Computed values

| Compound | Symmetry | Theory | Remark | Result |
|---|---|---|---|---|
| LiICl2 | P63/mmc, no. 194 | DFT-HSE06 | - | calculated band gap 2.10 eV |
| ScCoTiSi2 | C2/m, no. 12 | PET-OMat-S (machine-learned potential) | without LO-TO splitting | highest zone-center phonon frequency 435 cm⁻¹ |
| AlB3N2As2 | Pmm2, no. 25 | rev-vdW-DF2 | - | volume 14.3 Å³ per atom |
| Pt5NiSnSi2 | I-4m2, no. 119 | PET-OMat-S (machine-learned potential) | - | lowest optical phonon at the zone centre (negative if imaginary) 50.54 cm⁻¹ |
| PbFCl-type NdSF | - | LDA (VWN) | - | largest spin moment on one atom 3.066 μB |
| Fe4CoMn3B4 | Amm2, no. 38 | DFT-r2SCAN | - | density of states within about 0.4 eV of the Fermi level 0.549 states/eV per atom; spin polarisation near the Fermi level -22.26 %; largest spin moment on one atom 2.926 μB |
| CuCd2GaS4 | I-42m, no. 121 | DFT-HSE06 | - | volume 22.2 Å³ per atom |
| iodine(V) fluoride | Cmc21, no. 36 | HSE06+D3 | - | calculated smallest direct gap 6.640 eV |
| Y2ScGaN4 | Pmmm, no. 47 | EV93 | - | mean electron effective mass 0.22 electron masses |
| Au2Cr2O7 | C2/m, no. 12 | DFT-PBEsol | doubtful: the gap is so narrow that the bands may be crossed or inverted | calculated smallest direct gap 0.199 eV |
| Hf5Ru | P4/mmm, no. 123 | DFT-r2SCAN | - | volume 20.4 Å³ per atom |
| HfAgZn2 | Fm-3m, no. 225 | DFT-PBEsol | - | elastic constant C44 64.04 GPa; Poisson's ratio (Hill average) 0.349; longitudinal speed of sound in a polycrystal 4.053 km/s; transverse speed of sound in a polycrystal 1.952 km/s; elastic Debye temperature 259.3 K |